Calculated properties

compound  case  theory  remark  isotropic ¹⁷⁷Hf hyperfine coupling a [MHz]  axial ¹⁷⁷Hf hyperfine coupling b (A∥ = a + 2b) [MHz]
m-hafnium dioxide  beryllium at the hafnium position, charge -1, spin 1/2, about C1 symmetry, nucleus: Hf with 7 O at 2.02 to 2.34 Å, 2.11 Å from the atom with the most spin  HSE  this charge is never the stable one; the isotropic part lacks core polarization  -33.5  1.07